{"compound": "Ti-Pd-In compound TiPdIn2", "space_group": "P4/mmm", "method": "r2SCAN", "magnetic moment [μB/atom]": 0.0}